DFT results

formula, system, theory, remark, E − 0.25 E(perovskite BaTiO3) − 0.75 E(perovskite BaZrO3) [meV per formula unit]
perovskite BaTiO3 with 6 Zr for Ti in 8 formula units, "one quasi-random cell, stress-free", r²SCAN+rVV10, not checked against measurements, 29.8